Simulation summary

Task: estimate the PBEsol energies in the five-frequency model result for Tl in Cu at 300 °C and −0.5 GPa (remark: positive pressure is hydrostatic tension).
Answer: activation energy for solute diffusion 1.80 eV

Q: What does PBEsol energies in the five-frequency model give for Sb in Cu at 360 °C and −1.5 GPa (remark: positive pressure is hydrostatic tension)?
A: The activation energy for solute diffusion is 1.80 eV.